Computed values

## Ti3IrNi3Si5 [R3m, No. 160], +2% biaxial strain in the (0001) plane
r2SCAN meta-GGA results
electronic DOS in a window of about ±0.4 eV centered on the Fermi energy: 0.426 states/eV per atom
strain-induced change in total energy: 9.314 meV/atom
half-trace of the in-plane stress tensor (compression negative): 4.904 GPa